With r²SCAN, we obtain for an O–Al defect pair (O$_\text{i}$–Al$_\text{Y}$) in cubic Y$_{2}$O$_{3}$ (Ia$\bar{3}$, #206) (charge +2, on the Y site with 6 O at 2.25 to 2.33 Å, atom: O with 2 O at 1.46 to 1.47 Å and 1 Al at 1.93 Å, part of the defect) a ground-state Bader charge of O of -0.29 e and a Bader charge difference Δq of O (defective minus pristine crystal) of 1.18 e. With transition-state theory on RPBE with rev-vdW-DF2's prefactor, we obtain for an individual Nb atom on an uncovered RuAl(110) substrate (remark: the same calculation in r2SCAN+rVV10 missed its lab check on barriers) a site-to-site jump frequency per path along the easiest direction at 25 °C of 1.2e-10 s⁻¹, a site-to-site jump frequency per path along the easiest direction at 100 °C of 4e-06 s⁻¹, a site-to-site jump frequency per path along the easiest direction at 250 °C of 0.57 s⁻¹ and a site-to-site jump frequency per path along the easiest direction at 400 °C of 410 s⁻¹. With r²SCAN, we obtain for an H atom (neighbours In at 1.76 Å (which has 4 O); nearest O at 2.52 and 2.60 Å) at an O vacancy with one H 2.1 Å away (charge -1; as H on metal; the missing O was bonded to 3 In; the metals nearest to the vacant site are In at 1.6 Å, In at 1.8 Å, In at 2.1 Å, In at 3.6 Å and In at 3.8 Å) in a-In$_{2}$O$_{3}$ (remark: such values missed their lab check, which had only other elements; a learned potential made the glass; it may ionize in a larger cell; metals trap two of the electrons, and in HSE06 such forms are almost never as stable as charge +1) a ²H C_Q of 0.049 MHz and an EFG tensor asymmetry of 0.15. Calculations on a N–Hf defect pair (N$_\text{i}$–Hf$_\text{Al}$) in wurtzite AlN (P6$_{3}$mc, #186) (charge -2, atom: Hf with 5 N at 2.07 to 2.12 Å, part of the defect) with r2SCAN ΔSCF (remark: such values missed their lab check, which had only other elements; the frozen core may make Hf's shifts 10 to 20% too large) yield a Hf 4f core-level binding energy shift relative to substitutional Hf on the Al site in charge state +1 of -2.36 eV, a Hf 4f initial-state CLS vs. Hf_Al (q = +1) of -2.22 eV and a final-state relaxation contribution to the Hf 4f BE shift (reference: Hf on the Al sublattice at charge +1) of -0.14 eV. Calculations on the reaction Ni(iPr-amd)2* → Ni(CH3CH(CH3)NC(CH3)NC(CH3)CH3)(iPr-amd)* + H* on Al-terminated Ni2Al3(10-11) (iPr-amd: N,N'-diisopropylacetamidinate) with harmonic transition-state theory on RPBE//rev-vdW-DF2 (remark: the barrier may be far too high, as the path may not begin at the reactant's lowest pose) yield a decadic logarithm of the forward rate coefficient in s⁻¹ at 200 °C of -1.4, a decadic logarithm of the forward rate coefficient in s⁻¹ at 300 °C of 1.2, a decadic logarithm of the forward rate coefficient in s⁻¹ at 400 °C of 3.0, a log₁₀(k_−1/s⁻¹), reverse step, per site with θ = 1 for each reacting adsorbate, T = 300 °C of -1.6 and a log10 of the reactive sticking coefficient at 300 °C of -3.5. With B3LYP-D4/C-PCM, we obtain for the second intermediate in the aqueous cleavage of the Si-O bond of Si(OH)2F-OH by H3PO4 with H3O⁺ (3 further explicit waters, etchant at 1 mol/L, its parts already together, associative path; at this point: adduct) a length of the Si–O bond to the leaving group of 1.664 Å. With binary-encounter-Bethe (BEB) theory on G0W0 levels//ωB97X-D3(BJ), we obtain for gaseous MgCl(SMe) (name: chloro(methanethiolato)magnesium) (remark: not checked against measurements) a total ionization cross section at an incident electron energy of 70 eV of 13.6 Å², a total ionization cross section at an incident electron energy of 100 eV of 12.7 Å², a total ionization cross section at an incident electron energy of 200 eV of 9.44 Å², a total ionization cross section at an incident electron energy of 500 eV of 5.28 Å² and a total ionization cross section at an incident electron energy of 1000 eV of 3.13 Å². With HISS, we obtain for a C–S defect pair (C$_\text{i}$–S$_\text{C}$) in 4H-SiC (k-type C site, M = 1 μB (q = +3), M = 0 μB (q = +2), metastable structure at q = +2) (remark: the pair isn't bound at some charges; other motions may carry the capture; such barriers missed their lab check, and real ones can be far lower) a Marcus activation energy for electron capture by the defect in charge state +3 of 1.14 eV. With rev-vdW-DF2, we obtain for the transition-state structure for F diffusing into Ti$_{5}$Si$_{3}$(0001) (Si/Ti termination) (F coverage 10.4 nm⁻² (5 per cell), least strongly bound atom between its lowest-energy surface and subsurface (depth ≤ 2.15 Å) sites, others stay on the surface) a maximum host-atom displacement induced by all F atoms in the cell of 1.71 Å and a total host strain energy E$_{strain}$ from all F atoms in the cell of 5.28 eV. With rev-vdW-DF2, we obtain for the band of the Ti-Cl stretch of Cl bonded to Ti (one mode per cell) at the reacting site before the step TiCl3* → TiCl2* + Cl* (earlier: TiCl4 dissociates at its bond to Cl) on clean Ru(0001) surface (cell covering 1.0 square nanometres) an average length of the stretching bonds of 2.213 Å. Calculations on a vacancy–Ta defect pair (Va$_\text{O}$–Ta$_\text{Hf}$) in ordered Hf$_{0.5}$Zr$_{0.5}$O$_{2}$ (Pc, #7) (polar orthorhombic phase, Hf and Zr in alternate (001) planes, charge 0, spin 1/2, on the O site with 2 Hf and 2 Zr at a mean 2.19 Å, about C1 symmetry, nucleus: Hf with 7 O at 2.04 to 2.25 Å, 3.51 Å from the atom with the most spin) with HSE06 (remark: hardly checked against measurements for such a metal; the isotropic part lacks core polarization) yield a Hf-177 isotropic HFCC of 16.3 MHz and a ¹⁷⁷Hf anisotropic hyperfine parameter b (A∥ = a + 2b) of 0.56 MHz. Calculations on an O atom (in Cl2H2O2V; bonded to H and V; accepting an H bond from O; one of 2 alike) of the adsorbed product of the step O-VOCl2* + H2O → O-VCl2(OH)2* (earlier: VOCl3 binds at O-H and loses Cl as HCl) on (101)-oriented α-cristobalite SiO$_{2}$ with a single-silanol surface concentration of 4.9 × 10¹⁴ cm⁻² (0.61 nm⁻² coverage) with PBEsol ΔSCF on r2SCAN+rVV10 geometries (remark: its lab check passed, but had no case like this; the product may have lower forms) yield a binding energy E$_{b}$ of the oxygen 1s level with respect to the vacuum level of the surface without adsorbates (calibrated to one measured line) of 537.46 eV and an O 1s core-level shift with respect to the substrate line of -0.49 eV.